Y2ZnSi3 [No. 187] was studied in the learned potential PET-MAD, at its own relaxed structure and not DFT's, where its mean atomic volume of the MLFF-optimized structure equals 19.21 A^3/atom, its E_f (MLIP energies, MLIP-relaxed geometries) equals -0.677 eV per atom and its machine-learned force field energy above the hull of competing phases at MLFF-optimised geometries equals 23 meV/atom. Within the learned potential PET-MAD, at its own relaxed structure and not DFT's, W2BeB [No. 38] is found to have a mean atomic volume of the MLFF-optimized structure of 10.78 A^3/atom, an E_f (MLIP energies, MLIP-relaxed geometries) of -0.365 eV per atom and a machine-learned force field energy above the hull of competing phases at MLFF-optimised geometries of -31 meV/atom. Within the learned potential PET-MAD, at its own relaxed structure and not DFT's, NbWSe6 [No. 6] is found to have a mean atomic volume of the MLFF-optimized structure of 23.56 A^3/atom, an E_f (MLIP energies, MLIP-relaxed geometries) of -0.486 eV per atom and a machine-learned force field energy above the hull of competing phases at MLFF-optimised geometries of 158 meV/atom. ThNbB4 [No. 191] was studied in the learned potential PET-MAD, at its own relaxed structure and not DFT's, where its mean atomic volume of the MLFF-optimized structure equals 11.06 A^3/atom, its E_f (MLIP energies, MLIP-relaxed geometries) equals -0.688 eV per atom and its machine-learned force field energy above the hull of competing phases at MLFF-optimised geometries equals 10 meV/atom. ZrHSe [No. 187] was studied in the learned potential PET-MAD, at its own relaxed structure and not DFT's, where its mean atomic volume of the MLFF-optimized structure equals 14.14 A^3/atom, its E_f (MLIP energies, MLIP-relaxed geometries) equals -1.140 eV per atom and its machine-learned force field energy above the hull of competing phases at MLFF-optimised geometries equals 16 meV/atom. Mo2TcB4C [No. 187] was studied in the learned potential PET-MAD, at its own relaxed structure and not DFT's, where its mean atomic volume of the MLFF-optimized structure equals 9.54 A^3/atom, its E_f (MLIP energies, MLIP-relaxed geometries) equals -0.356 eV per atom and its machine-learned force field energy above the hull of competing phases at MLFF-optimised geometries equals 93 meV/atom. Within the learned potential PET-MAD, at its own relaxed structure and not DFT's, KPd2As2 [No. 123] is found to have a mean atomic volume of the MLFF-optimized structure of 22.48 A^3/atom, an E_f (MLIP energies, MLIP-relaxed geometries) of -0.475 eV per atom and a machine-learned force field energy above the hull of competing phases at MLFF-optimised geometries of 70 meV/atom. NaTiSb2 [No. 187] was studied in the learned potential PET-MAD, at its own relaxed structure and not DFT's, where its mean atomic volume of the MLFF-optimized structure equals 25.57 A^3/atom, its E_f (MLIP energies, MLIP-relaxed geometries) equals -0.425 eV per atom and its machine-learned force field energy above the hull of competing phases at MLFF-optimised geometries equals 89 meV/atom. Within the learned potential PET-MAD, at its own relaxed structure and not DFT's, KZn4SnSb2 [No. 166] is found to have a mean atomic volume of the MLFF-optimized structure of 25.80 A^3/atom, an E_f (MLIP energies, MLIP-relaxed geometries) of -0.148 eV per atom and a machine-learned force field energy above the hull of competing phases at MLFF-optimised geometries of 92 meV/atom. Within the learned potential PET-MAD, at its own relaxed structure and not DFT's, Zn2HfN2 [No. 166] is found to have a mean atomic volume of the MLFF-optimized structure of 15.28 A^3/atom, an E_f (MLIP energies, MLIP-relaxed geometries) of -0.752 eV per atom and a machine-learned force field energy above the hull of competing phases at MLFF-optimised geometries of 198 meV/atom. Within the learned potential PET-MAD, at its own relaxed structure and not DFT's, PtBe3 [No. 223] is found to have a mean atomic volume of the MLFF-optimized structure of 10.10 A^3/atom, an E_f (MLIP energies, MLIP-relaxed geometries) of -0.448 eV per atom and a machine-learned force field energy above the hull of competing phases at MLFF-optimised geometries of 121 meV/atom. Within the learned potential PET-MAD, at its own relaxed structure and not DFT's, Rb3BN2 [P2/m] is found to have a mean atomic volume of the MLFF-optimized structure of 21.98 A^3/atom, an E_f (MLIP energies, MLIP-relaxed geometries) of -0.495 eV per atom and a machine-learned force field energy above the hull of competing phases at MLFF-optimised geometries of 29 meV/atom. Within the learned potential PET-MAD, at its own relaxed structure and not DFT's, Th3RuRhAs3 [No. 156] is found to have a mean atomic volume of the MLFF-optimized structure of 23.99 A^3/atom, an E_f (MLIP energies, MLIP-relaxed geometries) of -1.118 eV per atom and a machine-learned force field energy above the hull of competing phases at MLFF-optimised geometries of 159 meV/atom. Within the learned potential PET-MAD, at its own relaxed structure and not DFT's, Sr3Pd2Bi4I2 [No. 139] is found to have a mean atomic volume of the MLFF-optimized structure of 32.04 A^3/atom, an E_f (MLIP energies, MLIP-relaxed geometries) of -0.978 eV per atom and a machine-learned force field energy above the hull of competing phases at MLFF-optimised geometries of 66 meV/atom. Hf4Ti2C [R-3m] was studied in the learned potential PET-MAD, at its own relaxed structure and not DFT's, where its mean atomic volume of the MLFF-optimized structure equals 18.37 A^3/atom, its E_f (MLIP energies, MLIP-relaxed geometries) equals -0.308 eV per atom and its machine-learned force field energy above the hull of competing phases at MLFF-optimised geometries equals 23 meV/atom. Within the learned potential PET-MAD, at its own relaxed structure and not DFT's, AcBF6 [No. 1] is found to have a mean atomic volume of the MLFF-optimized structure of 15.85 A^3/atom, an E_f (MLIP energies, MLIP-relaxed geometries) of -3.797 eV per atom and a machine-learned force field energy above the hull of competing phases at MLFF-optimised geometries of 66 meV/atom.